Calculations on V9Nb2 (#12) with r2SCAN yield a D(E) averaged from about 0.4 eV below to about 0.4 eV above E_F of 1.535 states/eV per atom.